Simulation summary

compound & symmetry & measured & functional & net moment [μB/atom] \\
\hline
CoNi intermetallic & #123 & Co0.5Ni0.5 (alloy, Fm-3m): saturation moment per atom 1.14 μB & WC & 1.11 \\
calcium nickel rhodium oxide (Ca3NiRhO6) & #167 & - & PBE+U & 0.09 \\